Simulation summary

Q: What does r2SCAN give for Ag2Zn2F7 (space group Fd-3m)?
A: The L* (CIELAB colour) is 30, the CIE a* is -19, the CIE b* is 10 and the metric chroma C*$_{ab}$ is 21.